[r²SCAN] GaAl₃As₂Sb₂ (#156), (11-20) surface, film 6.3 angstroms in thickness: electron affinity = 4.5 eV
[HSE06] Sn3GeSi2 (I-4m2), neutral Sn interstitial, 30-atom cell, from the pure elements (remark: doubtful: it includes the strain energy of another functional's geometry): defect formation energy = 3.4 eV
[MACE-MPA-0 (machine-learned potential)] ZrAg₅ (#12): volume = 19 Å³/atom
[MS-PBEl] YScAs (#129), (100) surface, film 4.1 angstroms in thickness: theoretical band gap = 0.0 eV
[r²SCAN] Ta₃TiRu₂Rh₂Co₄Al₄ (#42): density of states within about 0.4 eV of the Fermi level = 0.340 states/eV per atom, spin polarisation near the Fermi level = 95.08 %, largest spin moment on one atom = 1.278 μB
[GGA-PBEsol] A15 Ta₃Au (#223), Na at the Au position, 1 of 8 replaced: substitution energy = 4.0 eV
[GGA-PBEsol] BaRhAg2In4 (R-3m), (11-20) surface, 9.2 Å film: theoretical band gap = 0.0 eV
[HSEsol] MnAs2F12 (P-1): mean electron mass = 0.77 m_e